DFT results

Formula & Symmetry & Method & E_f [eV per atom] & experiment \\
\hline
ruthenium tetraphosphide (RuP4) & C2/c, monoclinic & r²SCAN & -0.49 & - \\
Tl2Cd2Te3 & Imm2, orthorhombic & r²SCAN & -0.45 & - \\
KTiCl3 & P6_3/mmc, hexagonal & r2SCAN+rVV10 & -2.05 & - \\
Li4WO5 & I4 & r²SCAN & -2.36 & - \\
Nd3Pd3Bi4 & P-4m2, tetragonal & r²SCAN & -0.86 & - \\
Ac2Ti3Si2O13 & Pm & r²SCAN & -3.36 & - \\
TlCl2 & P4/nbm, tetragonal & r2SCAN+rVV10 & -1.04 & - \\
ordered Ta0.25Nb0.75 & Pm-3n, cubic & r²SCAN & 0.06 & - \\
Li2Be2O3 & I2_13, cubic & HSE06 & -2.36 & - \\
K2MoCl4 & P4/mmm & r²SCAN & -1.75 & - \\
Sc2Te & P4/nmm, tetragonal & GGA-PBE & -0.78 & - \\
PbF4 & R-3 & r²SCAN & -2.01 & PbF4 (tetragonal, I4/mmm): formation enthalpy = -941.82 kJ/mol, or -1.9523 eV/atom (298 K) \\
MnIrAs & P-62m, hexagonal & r2SCAN+rVV10 & -0.33 & - \\
ordered Bi2TeO8ICl & Cc, monoclinic & r²SCAN & -0.99 & - \\
K2NiCl6 & P-3m1, trigonal & r2SCAN+rVV10 & -1.42 & - \\
Mg3Ni4Al8 & Fm-3m & GGA-PBEsol & -0.34 & - \\
CuCrVO5 & C2/c, monoclinic & r²SCAN & -2.04 & - \\
Yb3Fe5O12 & Ia-3d, cubic & r2SCAN+U & -2.41 & - \\
FeVMoO7 & P-1 & r2SCAN+U & -1.97 & - \\
Ni2CoCl6 & P-31m, trigonal & r2SCAN+U & -1.05 & - \\
Tl3BaInTe3 & Fmm2, orthorhombic & r2SCAN+rVV10 & -0.73 & - \\
anti-bixbyite triberyllium diphosphide & - & r2SCAN+rVV10 & -0.30 & - \\
Cr3Ir4O14 & P42/mnm & r2SCAN+U & -1.52 & - \\
GePO2F5 & I2_12_12_1, orthorhombic & r²SCAN & -2.51 & - \\
TiVCl6 & R3, rhombohedral & r2SCAN+U & -1.64 & - \\
Ba3Dy4O9 & R-3c & r²SCAN & -3.51 & - \\
SbO2F & Pnma & r2SCAN+rVV10 & -1.76 & - \\
strontium lutetium oxide (SrLu2O4) & Cmcm, orthorhombic & GGA-PBE & -3.27 & - \\
Hf5NiAu4 & P4/n, tetragonal & GGA-PBE & -0.49 & - \\
Ac3Te2I5 & P2_1/m, monoclinic & r2SCAN+D4 & -1.80 & - \\
Hf2N2Te & Fmm2, orthorhombic & r²SCAN & -1.55 & - \\
Hg5Ga2Ge2Se11 & P1, triclinic & r²SCAN & -0.35 & - \\